First-principles data

## Bi3SbTe6 in Cm
PBE+D3(BJ) results
a-axis length: 20.28 Å
b-axis lattice constant: 4.356 Å
unit-cell parameter c: 7.553 Å
theoretical density: 7.595 g/cc
average nearest-neighbour interatomic distance: 3.069 Å
interaxial angle β in the conventional cell: 97.10 °

## ZrTi2Si3O12 in P1
GGA-PBEsol results
calculated energy gap: 3.97 eV

## TiVCo2Si2 (010) in P21/m, 3.6 Å film
DFT-LDA results
electron work function: 4.80 eV

## ordered Sb2Se1.5Te1.5 in Pm, isolated sheet, 2 layers
DFT-LDA results
calculated energy gap: 0.32 eV
experiment: bulk Sb2Se1.5Te1.5 (alloy): optical gap 0.09 eV (optical properties)